DFT results

| formula | system | functional | remark | result |
|---|---|---|---|---|
| (0001) slab in vacuum with 6 cation layers cleaved from bulk wurtzite GaN (space group P6_3mc) | 1 H⁺ on the negative surface balanced by as many OH⁻ on the positive surface, adsorbed in a 35 Å² (2×2) cell | r²SCAN+rVV10 | not checked against measurements; without spin, though a triplet is lower in r2SCAN+rVV10; it may have no barrier to the lower form; only metastable | effective coordination number in cation layer 1 (counted from the polarization's positive face) 3.4; effective coordination number in cation layer 2 (counted from the polarization's positive face) 3.8; effective coordination number in cation layer 3 (counted from the polarization's positive face) 4.0; effective coordination number in cation layer 4 (counted from the polarization's positive face) 4.0; effective coordination number in cation layer 5 (counted from the polarization's positive face) 4.0; effective coordination number in cation layer 6 (counted from the polarization's positive face) 3.8 |
| one Ca atom on a free-standing 1H-MoSe$_2$ monolayer with a top-bottom Se vacancy pair at the closest possible separation | - | RPBE on r²SCAN+rVV10 geometries | the same calculation in r2SCAN+rVV10 missed its lab check | binding energy (at its deepest site, against the free atom, positive if bound) 2.51 eV; energy relative to the free atom (at the transition state for passing through) 1.46 eV; energy relative to an adatom on the pristine sheet (at its deepest site) -2.07 eV; energy relative to an adatom on the pristine sheet (at the transition state for passing through) 1.90 eV |